DFT results

AgFe8 in I4/mmm / DFT (r2SCAN) / computed VBM–CBM gap: 0.00 eV
Zr3GeAs in Cmcm / vdW-DF2 / E_form: -0.60 eV/atom
Zr3CdO in Cmcm, on the lattice of MgZr3O / r²SCAN+rVV10 / density of states N(E) averaged over approximately EF ± 0.2 eV: 0.607 states/eV per atom
Nb2TiSiC4 in P3m1 / MACE-MPA-0 (machine-learned potential) / GH: 45.50 GPa / E_VRH: 124.3 GPa / C11: 234.0 GPa / C12: 132.7 GPa / C13: 123.8 GPa / C33: 179.0 GPa
C5H5ClISb in P2_1/m / DFT (LDA) / electron effective mass: 1.01 m_0
Co3Zn2 in P4/mmm / DFT (r2SCAN) / volume: 11.8 Å³/atom
Ti2CaBaO6 in Amm2 / mBJ / computed minimum vertical band gap: 3.285 eV
SbTeSe3 in P2_1/m, at 3 GPa / DFT (r2SCAN) (remark: doubtful: the cell's symmetry or starting geometry may have kept it from a lower structure) / volume: 27.7 Å³/atom
Hf4Zr2FeAs2 in Amm2, -3% uniaxial strain along [010], other dimensions held / PBEsol+DMFT / max. long-lived d moment (PM state): 0.286 μB / max. instantaneous d moment: 1.758 μB / effective mass enhancement: 1.088
ordered Cs0.5Rb0.5O in C2/c, on the lattice of CsKO2 / HLE17 (remark: doubtful) / electron effective mass: 1.24 m_0
ordered Hf2.5Zr0.5Rh2 in P4/mmm / r²SCAN-L (remark: doubtful: it includes the strain energy of another functional's geometry) / E_form: -0.68 eV/atom
MnTl2FCl3 in Immm / DFT (PBEsol) (remark: not the ground state) / lowest zone-centre optic mode frequency (negative when imaginary): 25.77 cm-1